Calculated properties

crystal & case & theory & remark & lower limit of log10 of the uptake rate on Ru(0001) over that on SiOCH (150 °C) & upper limit of log10 of the uptake rate on Ru(0001) over that on SiOCH (150 °C) \\
\hline
pristine Ru(0001) against a methylated amorphous SiO$_2$ model of SiOCH bearing 2.8 Si-CH$_3$ and 1.4 OH groups per nm² & initial uptake of bis(ethylcyclopentadienyl)ruthenium after the inhibitor C6H6 (100 Pa; a full layer wherever it stays), precursor supplied at 10 Pa & transition-state theory on r2SCAN+rVV10 (no better than guessing on published processes) & this method missed its lab check on sticking probabilities; first steps on ideal surfaces, not a film's selectivity; one patch of a glass that a learned potential made; the limits are for a further step that takes 1 s or no time; the slab may have a lower form; this approach missed its lab check on selectivity; uptake on Ru(0001) is rough; uptake on SiOCH may be too high & 5.1 & 9.0 \\